Computed values

With DFT-LDA, we obtain for Zr3S3SeTe2 (space group Cm) ((001) biaxial strain, ε = +3%) a density of states within about 0.2 eV of the Fermi energy of 0.583 states/eV per atom.
Calculations on Ir2CoTa (space group I-4m2) with PBEsol+SOC yield a density of states within about 0.2 eV of the Fermi energy of 0.908 states/eV per atom.
Calculations on GaBNSb (space group P3m1) ((0001) biaxial strain, ε = +3.6%) with rSCAN yield a density of states within about 0.2 eV of the Fermi energy of 0.129 states/eV per atom.
Calculations on TiSc2S4 (space group Cmmm) (at the lattice parameters of Sc2HfS4) with PBEsol+SOC yield a density of states within about 0.2 eV of the Fermi energy of 0.615 states/eV per atom, a largest on-site spin moment of 0.385 μ_B and a largest absolute orbital contribution to an atom's magnetic moment of 0.008 μ_B.